Q: What does PBE give for a neutral aluminum self-interstitial (Alᵢ) in trigonal ordered Ga₀.₅Al₀.₅N (P3m1) (36-atom cell, from the pure elements)?
A: The E_form is 7.2 eV.

Q: What does PBE give for monoclinic NbTiSiGe (Cm)?
A: The formation energy from the elements is -0.4 eV/atom.

Q: What does PBEsol give for gallium-site lead (Pb_Ga) (next to 3 P and 1 Sb) in rhombohedral Ga₂In₂PSb₃ (R3m) (12.5% Pb)?
A: The a is 4.400 Å, the length of lattice vector c is 42.94 Å, the mean distance between the dopant and its 4 nearest neighbours is 2.852 Å and the relative change in volume per atom is 2.118 %.

Q: What does PBEsol give for the monoclinic AlGaInP₃(010) surface (Cm) (3.9 Å film)?
A: The IP is 5.7 eV.

Q: What does r2SCAN give for InAl3AsPSb2 (Pmm2)?
A: The V/N is 27 Å^3/atom.

Task: estimate the HSE06+D3(BJ) result for zinc-site silver (Ag_Zn) (site 2 of 3) in 6H-zinc sulfide (1 in 18) (remark: doubtful).
Answer: net magnetic moment of the simulation cell (spin only) 0.000 Bohr magnetons and maximum atom-resolved spin moment 0.000 Bohr magnetons

Task: estimate the PBE result for monoclinic Ti₂VHfSi₈ (Cm) (remark: doubtful: it includes the strain energy of another functional's geometry).
Answer: ΔE_mix vs. C2/m HfTiSi₄ and C2/m VTiSi₄ 8.911 meV per atom

Q: What does r2SCAN+rVV10 give for a freestanding sheet of monoclinic ZrSeS₂ (Pm) (2 layers) (remark: doubtful)?
A: The electron affinity (EA) is 5.0 eV.

Task: estimate the PBE result for monoclinic Zn₄CdMgO₆ (Cm).
Answer: density ρ 5.262 g/cm³, average nearest-neighbor distance 2.011 Å, a 17.47 Å, lattice parameter b 3.332 Å, length of lattice vector c 5.360 Å and β (conventional cell) 90.30 °

Q: What does HSE06 give for trigonal ordered WS₁.₅Se₀.₅ (P3m1)?
A: The theoretical band-gap energy is 1.3 eV.

Task: estimate the r2SCAN+rVV10 result for the CsCl-type NiBe(110) surface (3.7 Å film).
Answer: E_surf 2.8 J/m2

Task: estimate the PBE result for Pt2GeSi (P21/m).
Answer: formation energy from the elements -0.6 eV/atom

Task: estimate the MACE-MPA-0 (machine-learned potential) result for tetragonal Ta₂HfO₆ (I4/mmm).
Answer: V/N 11 Å^3/atom

Q: What does PBEsol give for neutral hydrogen in an interstitial position (Hᵢ) in monoclinic W₂ZnCdO₈ (P2) (24-atom cell, from the pure elements)?
A: The E_form is 0.8 eV.

Q: What does PBE+D3(BJ) give for a neutral gold vacancy (V_Au) (8-fold site) in hexagonal Au₅Sr (P6/mmm) (36-atom cell, Au-rich) (remark: doubtful: it includes the strain energy of another functional's geometry)?
A: The E_form is 0.9 eV.

Q: What does PBEsol give for gallium-site silicon (Si_Ga) (site 1 of 3) in trigonal YGa₃N₄ (P3m1) (1 in 12)?
A: The a is 3.303 Å, the length of lattice vector c is 10.83 Å, the mean distance between the dopant and its 4 nearest neighbours is 1.803 Å and the relative change in volume per atom is -0.533 %.

Task: estimate the PBEsol result for tetragonal TiZrSr₂O₆ (P4mm).
Answer: V/N 13 Å^3/atom

Task: estimate the PBE result for sulfur-site arsenic (As_S) (next to 3 Hf) in trigonal ZrHfS₂Se₂ (P3m1) (1 in 8) (remark: doubtful).
Answer: net magnetic moment of the simulation cell (spin only) 0.002 Bohr magnetons and maximum atom-resolved spin moment 0.000 Bohr magnetons

Task: estimate the rev-vdW-DF2 result for a neutral molybdenum vacancy (V_Mo) (next to 3 Se and 3 Te) in trigonal ordered MoSe₀.₅Te₁.₅ (P3m1) (24-atom cell) (remark: doubtful: the moment doesn't fit the electron count, so bands are partly filled on this k-mesh).
Answer: net magnetic moment of the simulation cell (spin only) 1.311 Bohr magnetons and maximum atom-resolved spin moment 0.193 Bohr magnetons

Q: What does MACE-MPA-0 (machine-learned potential) give for cubic SnZrSrBaO₆ (F4̄3m)?
A: The bulk elastic modulus is 144 GPa.

Task: estimate the PBEsol result for neutral lithium in an interstitial position (Liᵢ) in rocksalt tin telluride (Fm3̄m) (32-atom cell).
Answer: maximum change in position of a host atom 0.237 Å

Task: estimate the LDA result for a neutral antimony antisite on the selenium site (Sb_Se) in a sheet of Sb₂Se₂Te (35-atom cell) (remark: doubtful).
Answer: work function φ 5.4 eV

Task: estimate the LDA result for the orthorhombic ordered NiGe₀.₅Si₀.₅(010) surface (Pmn2₁) (16.2 Å film).
Answer: density of states N(E) averaged over approximately EF ± 0.2 eV 0.445 states/eV per atom

Task: estimate the LDA result for a sheet of Ge2Sb4Se3Te5 (Cm) (1 layer).
Answer: directionally averaged hole effective mass (harmonic mean) 0.379 m0